Q: What does r²SCAN+SOC give for Mo_Ti (site 5 of 5) in HfTi5NbN7 (space group Imm2) (with 10% molybdenum) (remark: doubtful: the cells may differ in a second way, such as a distortion that only some of them made, so their differences needn't come from the stated change)?
A: The electronic density of states near the Fermi level (within about 0.4 eV) is 0.398 states/eV per atom.

Q: What does DFT (LDA) give for ScTa5Nb3 (space group Imm2)?
A: The electronic density of states near the Fermi level (within about 0.4 eV) is 1.384 states/eV per atom.

Q: What does hybrid DFT (HSE06) give for Mg2Rh4AlSi (space group P4/mmm)?
A: The electronic density of states near the Fermi level (within about 0.4 eV) is 0.136 states/eV per atom.

Task: estimate the LAK result for Ta_Mo in W7Mo (space group R-3m) (1 of 4 replaced).
Answer: electronic density of states near the Fermi level (within about 0.4 eV) 0.388 states/eV per atom

Task: estimate the r²SCAN-L result for Cl_S (3-fold site) in V3Ag2SbS6 (space group P31m) (1 of 18 replaced).
Answer: electronic density of states near the Fermi level (within about 0.4 eV) 0.557 states/eV per atom

Q: What does MS0 give for Zr2SnGe (space group Pmc21)?
A: The electronic density of states near the Fermi level (within about 0.4 eV) is 0.347 states/eV per atom.

Task: estimate the DFT (r2SCAN) result for Vac_Sn× in Ba5Ga2Al3Sn (space group P-6m2) (cell size N_atoms = 44) (remark: doubtful).
Answer: electronic density of states near the Fermi level (within about 0.4 eV) 0.342 states/eV per atom

Q: What does DFT (PBEsol) give for In_Al (site 2 of 3) in Sr2AuAg3Al4 (space group C222) (1 of 12 replaced)?
A: The electronic density of states near the Fermi level (within about 0.4 eV) is 0.479 states/eV per atom.

Task: estimate the hybrid DFT (HSE06) result for O_i× in Sc2InHf2N5 (space group C2/m) (cell size N_atoms = 30).
Answer: electronic density of states near the Fermi level (within about 0.4 eV) 0.165 states/eV per atom

Q: What does rev-vdW-DF2 give for Pt substituting for Au in Nb3Au2 (space group I4/mmm) (1 in 10)?
A: The electronic density of states near the Fermi level (within about 0.4 eV) is 0.702 states/eV per atom.

Q: What does N12 give for SnSi7C2Ge6 (space group Imm2)?
A: The electronic density of states near the Fermi level (within about 0.4 eV) is 0.185 states/eV per atom.

Q: What does r²SCAN+SOC give for MgLa2Pd2 (space group P4/mbm)?
A: The electronic density of states near the Fermi level (within about 0.4 eV) is 0.666 states/eV per atom.

Q: What does DFT (PBEsol) give for Sb_Y× (next to 1 Ge, 2 Sb and 3 Se) in Y6Ge2SbSe3 (space group P-1) (cell size N_atoms = 36)?
A: The electronic density of states near the Fermi level (within about 0.4 eV) is 0.231 states/eV per atom.

Q: What does hybrid DFT (HSE06) give for a neutral Sc vacancy (site 4 of 4) in Sc6CoAg2 (space group Amm2) (27-atom cell)?
A: The electronic density of states near the Fermi level (within about 0.4 eV) is 0.897 states/eV per atom.

Task: estimate the v2-sregTM result for a neutral Sn-on-Te antisite (next to 2 Re and 1 Sn) in Re3SnS4Te4 (space group R3m) (24-atom cell).
Answer: electronic density of states near the Fermi level (within about 0.4 eV) 0.419 states/eV per atom

Q: What does rVV10 give for BiSbAs2 (space group R3m)?
A: The electronic density of states near the Fermi level (within about 0.4 eV) is 0.191 states/eV per atom.

Q: What does HSEsol give for the CoCrAs2(1 0 0) surface (space group Pmn2_1) (5.2 Å thick film)?
A: The electronic density of states near the Fermi level (within about 0.4 eV) is 0.246 states/eV per atom, the near-EF spin polarization is 42.18 % and the largest local magnetic moment (spin contribution) is 3.490 μB.

Q: What does DFT (PBEsol) give for Ti2MoC2Si (space group P-6m2)?
A: The electronic density of states near the Fermi level (within about 0.4 eV) is 0.421 states/eV per atom.

Task: estimate the DFT (PBEsol) result for W_Au in TiAu2 (space group I4/mmm) (1 of 18 replaced).
Answer: electronic density of states near the Fermi level (within about 0.4 eV) 0.610 states/eV per atom, total magnetic moment per cell 0.000 μB and largest local magnetic moment (spin contribution) 0.000 μB

Task: estimate the hybrid DFT (HSE06) result for Zr_Ag in L1₂-ordered Pt3Ag (1 of 8 replaced).
Answer: electronic density of states near the Fermi level (within about 0.4 eV) 0.644 states/eV per atom

Task: estimate the DFT (PBEsol) result for Vac_Au× in Au4In (space group C2/m) (cell size N_atoms = 30).
Answer: electronic density of states near the Fermi level (within about 0.4 eV) 0.309 states/eV per atom

Task: estimate the DFT (PBEsol) result for Ga-site vanadium in Ti2GaC MAX phase (space group P6_3/mmc) (with 25% vanadium).
Answer: electronic density of states near the Fermi level (within about 0.4 eV) 0.557 states/eV per atom

Task: estimate the PBEsol+D3(BJ) result for MgAl11N8As4 (space group P3m1) (middle one of the dopant pairs).
Answer: electronic density of states near the Fermi level (within about 0.4 eV) 0.101 states/eV per atom

Task: estimate the hybrid DFT (HSE06) result for La4PtNiPd2 (space group Pmm2).
Answer: electronic density of states near the Fermi level (within about 0.4 eV) 0.615 states/eV per atom, arithmetic mean of the Voigt and Reuss shear moduli 20.14 GPa, E_VRH 55.02 GPa, frequency of the highest optical mode at Γ in the computed cell 127.8 cm⁻¹, VRH Poisson's ratio 0.366 and aggregate compressional wave velocity VP 3.355 km/s

Task: estimate the MS-PBEl result for a neutral Se vacancy (next to 2 Ti and 1 W) in W2TiMoSe8 (space group Pmm2) (24-atom cell) (remark: doubtful: the average over energy may be far from the value at the Fermi level itself, and can even change the other way).
Answer: electronic density of states near the Fermi level (within about 0.4 eV) 0.160 states/eV per atom

Task: estimate the DFT (PBEsol) result for Mn_Co (site 2 of 3) in Ti3IrCo2 (space group P-3m1) (1 of 12 replaced).
Answer: electronic density of states near the Fermi level (within about 0.4 eV) 0.923 states/eV per atom, near-EF spin polarization 14.32 %, total magnetic moment per cell 12.84 μB and largest local magnetic moment (spin contribution) 1.152 μB

Q: What does r²SCAN+rVV10 give for Ir4NiPd4 (space group Imm2)?
A: The electronic density of states near the Fermi level (within about 0.4 eV) is 1.367 states/eV per atom and the energy relative to the composition-weighted average of Ir4Ni5 and Ir4Pd5 in their I4/mmm forms is 16.91 meV atom⁻¹.

Task: estimate the r²SCAN+SOC result for MgAu14Cu (space group P4/mmm).
Answer: electronic density of states near the Fermi level (within about 0.4 eV) 0.291 states/eV per atom

Q: What does HISS give for Pb_As in MnPd5As (space group P4/mmm) (1 of 4 replaced)?
A: The electronic density of states near the Fermi level (within about 0.4 eV) is 0.234 states/eV per atom, the near-EF spin polarization is 10.93 %, the total magnetic moment per cell is 18.76 μB and the largest local magnetic moment (spin contribution) is 4.610 μB.

Task: estimate the HISS result for B_C in CaLa2CBi (space group P4/mmm) (with 16.7% boron).
Answer: electronic density of states near the Fermi level (within about 0.4 eV) 0.360 states/eV per atom

Q: What does r²SCAN+SOC give for Lu_Ba (next to 12 Ba) in Ba3Sr (space group P-6m2) (1 of 27 replaced)?
A: The electronic density of states near the Fermi level (within about 0.4 eV) is 1.678 states/eV per atom.

Task: estimate the vdW-DF-cx result for Ta_Ir (13-fold site) in Ir3Si (space group I4/mcm) (1 of 24 replaced).
Answer: electronic density of states near the Fermi level (within about 0.4 eV) 0.554 states/eV per atom